Calculated properties

r2SCAN meta-GGA run on As1 Cu3 Mo3 S3 (space group #148) finished: K_0 = 120 GPa
phonons alone in r2SCAN, at 300 K run on Al4 Be16 Os1 Rh3 (space group #156) finished: electron MFP at 300 K from r²SCAN = 18.0 nm
r2SCAN meta-GGA run on NiAs-type BaO (space group P63/mmc), (11-24) surface finished: ionisation energy = 3.1 eV [experimental value: BaO (Fm-3m): ionisation energy = 5 eV (photoemission threshold)]
r2SCAN+U run on Nb1 O6 Sr2 V1 (space group #87) finished: formation enthalpy = -3.2 eV/atom
r2SCAN meta-GGA run on Cs2 Hf2 K1 Mo2 N8 Rb1(012) surface (space group #29) (remark: may be polar) finished: surface energy = 1.1 J/m^2
r2SCAN, for the best-conducting or the mean polarisation run on Li3Zr3Se4S2 (space group Fddd) (remark: above a zero of ε1 at 1.63 eV that is too damped to count) finished: lowest plasmon excitation energy (polarization-averaged or polarized along the best-conducting direction) = 19.05 eV
r2SCAN meta-GGA run on Cs2Te2S (space group Pnma), (201) surface finished: surface energy = 0.1 J/m^2
r2SCAN meta-GGA run on Ca5 Li2 O10 Sc4 (space group #166) finished: optical transmission window width above the lowest-energy plasmon = 0.00 eV, energy width of the hyperbolic regime = 0.01 eV, metric chroma (C*) = 41, L* colour parameter = 42, a* value = 25, b* value = 32
rev-vdW-DF2 run on 1T-SiTe2 finished: density = 5.67 g/cc, formation energy ΔE_cp relative to the most competing phases = 77 meV atom⁻¹, density of states at the Fermi level = 0.565 per eV per atom [experimental value: SiTe2 (CdI2 type, P-3m1): density = 4.39 g/cm³ (pycnometry)]
r2SCAN meta-GGA run on Al6 Co5 Fe5 Si4 (space group #82) finished: K_0 = 231 GPa
strained cells' stresses (r2SCAN+rVV10) run on As1 Si1 Te1 (space group #52), temperature: 600, bands: hse06, carriers: electrons, doping: 19 finished: longitudinal modulus used as AMSET input = 42 GPa
PBEsol, with HSE06's band energies run on Be2 Se1 Te1 (space group #122), carriers: holes finished: relative contribution of acoustic modes to the resistivity of holes, to the nearest 5% = 15 %, m*_DOS,h (HSE06 bands) = 0.53 m_0
DFT (PBEsol) run on B4 Ca1 Ir4 (space group #86) finished: K_0 = 242 GPa
r2SCAN meta-GGA run on Co4 Fe2 Mn1 Nb1 (space group #139) finished: formation enthalpy = -0.1 eV/atom
HSE06 hybrid DFT run on P2 Si7 Zn1 (space group #160) finished: cell volume per atom = 20 Å3/atom
r2SCAN+U run on Mg1 Ni3 O7 (space group #148) finished: density = 4.61 g/cc, formation energy ΔE_cp relative to the most competing phases = 127 meV atom⁻¹